DFT results

pyrite-type TiO2 in #205 by DFT-PBEsol → energy at which optical absorption first reaches 10 per micrometre 2.223 eV, reflectance R at λ = 589 nm 37.69 %, real refractive index (589 nm) 4.167, absorption index k at 589 nm 0.232, real refractive index (193 nm) 2.228, absorption index k at 193 nm 1.827 [observed: TiO2 (phase not stated): refractive index 2.49 (at 760 nm)]
AgAlGeS4 in I-4, -2% uniaxial strain along [001] by DFT-PBEsol → energy at which optical absorption first reaches 10 per micrometre 2.506 eV, reflectance R at λ = 589 nm 25.22 %, real refractive index (589 nm) 3.018, absorption index k at 589 nm 0.009, real refractive index (193 nm) 2.278, absorption index k at 193 nm 1.722
In3Al2P3As2 in #8 by DFT (r2SCAN) → energy at which optical absorption first reaches 10 per micrometre 2.627 eV, reflectance R at λ = 589 nm 31.27 %, real refractive index (589 nm) 3.528, absorption index k at 589 nm 0.178, real refractive index (193 nm) 1.386, absorption index k at 193 nm 2.611
pyrite-type GeN2 in Pa-3, -3% uniaxial strain along [111] by hybrid DFT (HSE06) → energy at which optical absorption first reaches 10 per micrometre 5.350 eV, reflectance R at λ = 589 nm 16.82 %, real refractive index (589 nm) 2.391, absorption index k at 589 nm 0.000, real refractive index (193 nm) 2.980, absorption index k at 193 nm 0.348
KLa2NbO6 in #146 by TASK → energy at which optical absorption first reaches 10 per micrometre 4.975 eV, reflectance R at λ = 589 nm 10.37 %, real refractive index (589 nm) 1.950, absorption index k at 589 nm 0.000, real refractive index (193 nm) 1.949, absorption index k at 193 nm 0.740
double perovskite Sr2AlTaO6 in Fm-3m, -1% uniaxial strain along [110] by TPSSh → energy at which optical absorption first reaches 10 per micrometre 5.312 eV, reflectance R at λ = 589 nm 11.92 %, real refractive index (589 nm) 2.054, absorption index k at 589 nm 0.000, real refractive index (193 nm) 1.893, absorption index k at 193 nm 1.417
hexagonal WSi2 in P6222, -1% uniaxial strain along [0001] by hybrid DFT (HSE06) → energy at which optical absorption first reaches 10 per micrometre 1.517 eV, reflectance R at λ = 589 nm 52.86 %, real refractive index (589 nm) 5.886, absorption index k at 589 nm 1.591, real refractive index (193 nm) 2.972, absorption index k at 193 nm 3.793 [observed: unstrained WSi2 (C11b, I4/mmm): refractive index 3.369 (single crystal, at 400 nm, along c, reflectivity and ellipsometry)]
AgBC4N4 in #215, (001) biaxial strain, ε = +1.6% by HSE12 → energy at which optical absorption first reaches 10 per micrometre 6.639 eV, reflectance R at λ = 589 nm 4.803 %, real refractive index (589 nm) 1.561, absorption index k at 589 nm 0.000, real refractive index (193 nm) 2.014, absorption index k at 193 nm 0.002